crystal & symmetry & case & functional & remark & result \\
\hline
tetragonal molybdenum digermanide & - & [100] axis strained uniaxially by -1.2% & hybrid DFT (HSE06) & - & average DOS within approximately ±0.2 eV of the Fermi level 0.077 states/eV per atom; E_strain 2.265 meV per atom; uniaxial stress (tension positive) -3.977 GPa \\
Al1 Lu2 Pt1 & Amm2, orthorhombic & - & AM05 & - & average DOS within approximately ±0.2 eV of the Fermi level 0.841 states/eV per atom; Fermi-surface average of vF 2.894 10⁵ m/s \\
Ir2 Ru1 & P-3m1, trigonal & - & DFT (PBEsol) & - & average DOS within approximately ±0.2 eV of the Fermi level 0.903 states/eV per atom; Fermi-surface average of vF 6.481 10⁵ m/s; G_VRH 243.2 GPa; Hill Young's modulus EH 600.6 GPa; elastic constant C11 735.6 GPa; elastic constant C12 220.0 GPa \\
Ag1 Ge1 Rh2 & P4/mmm, tetragonal & - & MS-B86bl & - & average DOS within approximately ±0.2 eV of the Fermi level 0.662 states/eV per atom; Fermi-surface average of vF 2.859 10⁵ m/s \\
Mo1 V6 & R-3, rhombohedral & (0001) in-plane biaxial strain of -3% & DFT (PBEsol) & - & average DOS within approximately ±0.2 eV of the Fermi level 1.373 states/eV per atom \\
Hf2VMo2 & R-3m & +1.2% uniaxial strain along [11-20] & DFT (PBEsol) & - & average DOS within approximately ±0.2 eV of the Fermi level 1.106 states/eV per atom; E_strain 0.934 meV per atom; uniaxial stress (tension positive) 1.444 GPa \\
As1 Mo6 Si1 & Pm-3, cubic & - & BLYP & - & average DOS within approximately ±0.2 eV of the Fermi level 0.555 states/eV per atom \\
Ta5 V1 & P4/mmm, tetragonal & [110] axis strained uniaxially by -1.5% & hybrid DFT (HSE06) & - & average DOS within approximately ±0.2 eV of the Fermi level 1.115 states/eV per atom; E_strain 2.468 meV per atom; uniaxial stress (tension positive) -2.768 GPa \\
B2 La2 Ni1 Pd1 Rh4 & I4/mmm, tetragonal & [001] axis strained uniaxially by +3% & HISS & - & average DOS within approximately ±0.2 eV of the Fermi level 0.134 states/eV per atom; E_strain 9.100 meV per atom; uniaxial stress (tension positive) 6.251 GPa \\
WC-type zirconium monotelluride & - & - & rev-vdW-DF2 & - & average DOS within approximately ±0.2 eV of the Fermi level 0.154 states/eV per atom; Fermi-surface average of vF 2.668 10⁵ m/s \\
TiTaCr4 & F-43m & +2% biaxial strain in the (110) plane, other dimensions held & DFT (PBEsol) & - & average DOS within approximately ±0.2 eV of the Fermi level 0.655 states/eV per atom; E_strain 16.90 meV per atom; mean in-plane stress (negative in compression) 9.837 GPa \\
Ag2 In1 Sr1 & F-43m, cubic & - & rSCAN & - & average DOS within approximately ±0.2 eV of the Fermi level 0.590 states/eV per atom \\
Ag1 Hf4 Rh1 & P4/mmm, tetragonal & - & hybrid DFT (HSE06) & - & average DOS within approximately ±0.2 eV of the Fermi level 0.416 states/eV per atom \\
In7Sn2 & P-31m & +1.6% biaxial strain in the (11-20) plane & WC & - & average DOS within approximately ±0.2 eV of the Fermi level 0.457 states/eV per atom \\
rock-salt indium monoselenide & - & [001] axis strained uniaxially by +1% & hybrid DFT (HSE06) & - & average DOS within approximately ±0.2 eV of the Fermi level 0.440 states/eV per atom; Fermi-surface average of vF 9.200 10⁵ m/s; E_strain 0.512 meV per atom; uniaxial stress (tension positive) 0.462 GPa \\
Mo1 Se4 Ta1 & P-6m2, hexagonal & - & rVV10 & - & average DOS within approximately ±0.2 eV of the Fermi level 0.459 states/eV per atom; G_VRH 25.97 GPa; Hill Young's modulus EH 66.14 GPa; elastic constant C11 150.4 GPa; elastic constant C12 46.61 GPa; elastic constant C13 12.60 GPa \\
SrPdIrGe2 & I-4m2 & - & WC & - & average DOS within approximately ±0.2 eV of the Fermi level 0.585 states/eV per atom \\
MgAgPtZn & F-43m & - & N12-SX & - & average DOS within approximately ±0.2 eV of the Fermi level 0.264 states/eV per atom; Fermi-surface average of vF 12.49 10⁵ m/s \\
Au1 Cu1 V6 & Pm-3, cubic & - & DFT-LDA & doubtful & average DOS within approximately ±0.2 eV of the Fermi level 1.722 states/eV per atom \\
Pd4AuIn & C2/m & at 12 GPa & TM & - & average DOS within approximately ±0.2 eV of the Fermi level 0.440 states/eV per atom \\
Ir2 Sc1 Ta1 & Cmmm, orthorhombic & - & WC & - & average DOS within approximately ±0.2 eV of the Fermi level 0.747 states/eV per atom; Fermi-surface average of vF 4.369 10⁵ m/s \\
nickel gallium sulfide & I-4, tetragonal & - & DFT-LDA & - & average DOS within approximately ±0.2 eV of the Fermi level 0.582 states/eV per atom; spin polarisation of the electronic states near the Fermi level -83.71 %; maximum atom-resolved spin moment 1.111 μB \\
As1 Au1 Te4 & C2/m, monoclinic & under 4.5 GPa pressure & DFT (r2SCAN) & - & average DOS within approximately ±0.2 eV of the Fermi level 0.439 states/eV per atom \\
Mo1 Ta2 V1 & Fm-3m, cubic & - & DFT (r2SCAN) & - & average DOS within approximately ±0.2 eV of the Fermi level 1.246 states/eV per atom; Fermi-surface average of vF 5.011 10⁵ m/s \\